DFT results

Calculations on an O atom (bonded to 1 In and 2 Ga; to 1 In and 3 Ga without the defect; 3.74 Å from the defect) at interstitial H (charge -1; as a hydroxyl; nearest metals In at 2.5 Å, In at 2.5 Å, In at 2.6 Å, In at 2.8 Å and Ga at 3.0 Å) in amorphous In-Ga oxide (In:Ga = 1:1) with LAK on r²SCAN geometries (remark: such values missed their lab check; a learned potential made the glass; metals trap two of the electrons, and in HSE06 such forms are almost never as stable as charge +1; includes a lasting rearrangement of the glass) yield a ¹⁷O quadrupole coupling constant (C_Q) of 5.18 MHz. With HSE06 on r²SCAN geometries, we obtain for an O atom (bonded to 2 In and 1 Ga at 1.87 to 2.15 Å) in amorphous In-Ga-O with In:Ga = 1:2 (defect-free, quenched sample 6) (remark: such values missed their lab check; a learned potential made the glass) a ¹⁷O quadrupole coupling constant (C_Q) of 4.29 MHz.